DFT results

compound; space group; functional; remark; formation energy [eV/atom]
Rb2MgCdF6; #225; optB88-vdW; doubtful: it includes the strain energy of another functional's geometry; -3.10